ordered Mg0.2Hg0.8Te in I-4m2; PBE (remark: doubtful: it includes the strain energy of another functional's geometry); formation energy from the elements: -0.3 eV/atom